{"formula": "ordered Cs0.5Rb0.5VN2", "sg": "#216", "xc": "optB86b-vdW", "remark": "doubtful", "hole mass (harmonic mean over directions) [m_e]": 0.257}
{"formula": "AlZnBa2", "sg": "#160", "case": "(11-20) surface plane, 4.5 Å film", "xc": "PBEsol", "surface energy [J/m2]": 0.55}